r2SCAN on HSE06 geometries gives Ti on Mg's site in MgO [Fm-3m] (charge +1, spin 1/2, about D4h symmetry, nucleus: O with 6 Mg at 2.08 to 2.11 Å, 4.7 Å from the atom with the most spin, mean of 8 alike) (remark: in a test radical the isotropic part was over 25% off the all-electron value) an isotropic hyperfine parameter a for ¹⁷O of -0.62 MHz and an anisotropic part b of the ¹⁷O hyperfine interaction (A∥ = a_iso + 2b) of -0.18 MHz.

RPBE on rescaled PBEsol geometries predicts that the [1̄21̄0] step (for a miscut toward (0001)) on the (101̄1) surface of Co [P6₃/mmc] (unreconstructed, terrace ending in a close pair of planes, one layer high, from the vicinal (30-34) surface with terraces 14.5 Å wide, lowest-energy edge termination in PBEsol, whose least coordinated atom is Co with 7 neighbours) (remark: the same calculation in r2SCAN+rVV10 missed its lab check; depends on the convention for the terraces' area, here their perpendicular projection) has an energy to form one repeat length of step edge of 198 meV and a step line energy of 78.6 meV/Å.

LAK on r2SCAN geometries predicts that an O atom (bonded to 3 Ga; 3.78 Å from the defect) at interstitial H (charge +1; as a hydroxyl; nearest metals Ga at 2.4 Å, Ga at 2.5 Å, Ga at 2.6 Å, Ga at 3.0 Å and Ga at 3.4 Å) in amorphous In-Ga oxide (In:Ga = 1:5) (remark: such values missed their lab check; a learned potential made the glass) has a ¹⁷O quadrupole coupling constant (C_Q) of 4.58 MHz.

optB88-vdW//rev-vdW-DF2 predicts that cyclo[C(O)CH₂CH₂CHCHCH₂CH₂CH]* → cyclo[C(O)CH₂CH₂CCHCH₂CH₂CH]* + H* on Pt(111) (remark: the same calculation in rev-vdW-DF2 missed its lab check) has a forward activation barrier from the adsorbed reactant of 0.78 eV.

LAK on r2SCAN geometries gives an O atom (bonded to 1 In, 1 Ga and 2 Zn; 3.18 Å from the defect) at two interstitial H from a split H2 (charge 0; as one H on metal and a hydroxyl; the metals nearest to either H are In at 1.9 Å, Zn at 2.4 Å, Zn at 2.4 Å, Zn at 2.5 Å and Zn at 2.5 Å) in a-InGaZnO (In:Ga:Zn = 2:1:2) (remark: such values missed their lab check; a learned potential made the glass) a ¹⁷O quadrupole coupling constant (C_Q) of 2.39 MHz.

HISS + transition-state theory with a kT/h prefactor predicts that a Si dangling bond (backed by three Si) near the interface of HfSiO4 on Si(001) (0.5 Å into the Si from interface 2, the lower (001) face of Si against HfSiO4, total charge 0, reaction: Si-Cl + H2O → Si-OH + HCl) (remark: one path at one site in one model; more than one step, with one saddle converged; not checked against measurements) has a log10 of the zero-point-energy-corrected forward reaction frequency in Hz (s⁻¹) at 125 °C of -3.8 and a log10 of the zero-point-energy-corrected forward reaction frequency in Hz (s⁻¹) at 400 °C of 3.3.

r2SCAN meta-GGA gives an O atom (bonded to 4 In; to 3 In without the defect; 2.74 Å from the defect) at an O vacancy holding two H (charge 0; as two H on metals; the missing O was bonded to 1 In and 2 Zn; nearest metals Zn at 1.9 Å, In at 2.1 Å, Zn at 2.1 Å, Zn at 2.8 Å and Zn at 3.0 Å) in amorphous In-Ga-Zn oxide (In:Ga:Zn = 5:1:6) (remark: such values missed their lab check; a learned potential made the glass; includes a lasting rearrangement of the glass) a ¹⁷O quadrupole coupling constant (C_Q) of 3.22 MHz and a quadrupolar asymmetry of 0.13.

rev-vdW-DF2 gives solid C20H44Cl2N4Si2 (SMILES CC(C)(C)N1CCN(C(C)(C)C)[Si]1(Cl)[Si]1(Cl)N(C(C)(C)C)CCN1C(C)(C)C) (molecular crystal, space group P21/c, 4 formula units per primitive cell) a ρ_calc of 1.220 g/cm3 and a length of the crystallographic unique axis of 16.704 Å.

PBEsol ΔSCF on r2SCAN+rVV10 geometries gives a C atom (in C5MoO5; bonded to O, and to 3 Pd of the surface) of reacted Mo(CO)6 (split into C5MoO5 (on Pd) and CO (on Pd)) on bare Pd(111) (coverage 0.95 per nm²) (remark: not checked against measurements; other products may be lower) a C 1s core-level shift (work function of the adsorbate-free surface added) with respect to C bound to O and Mo in gaseous molybdenum hexacarbonyl of -2.26 eV.

RPBE//rev-vdW-DF2 gives CH₂C(C)CH on the (101) face of Al/Cu-terminated θ-CuAl₂ (remark: the same calculation in rev-vdW-DF2 missed its lab check) a ΔE_form (ref. CH₄(g) and H₂(g)) of 6.58 eV.

r2SCAN+rVV10 gives a C atom (bonded to 3 H and Pt, and to Ta of the surface) of intact adsorbed Pt(MeCp)Me3 on TaN(100) (cubic, clean, distorted) (coverage 0.65 per nm²) (remark: the thin slab distorts; the surface is metastable, as it has a lower form; partly dissociated, with a bond stretched by over 18%) a C-H bond length (min) of 1.09 Å, a largest bonded C–H distance of 1.12 Å, a d(C–Pt) of 2.12 Å, a C(adsorbate)-Ta(surface) bond distance of 2.77 Å and a vertical offset Δz from the highest non-H atom of the pre-adsorption surface of 2.0 Å.

r2SCAN meta-GGA predicts that the indium–silicon complex (In_{Ga}–Si_{Ga}) in GaN (charge +1, C1 symmetry, local vibrational mode: the 3rd highest of 7, mainly a stretch of N-Si) (remark: may lie within the host's longitudinal optical band) has a ²⁸Si→³⁰Si isotope shift of the harmonic frequency for the defect's Si atom of -3.8 cm^-1 and an isotopic shift in harmonic frequency on replacing ¹⁴N with ¹⁵N at a site 1.78 Å from the defect's Si of -14.8 cm^-1.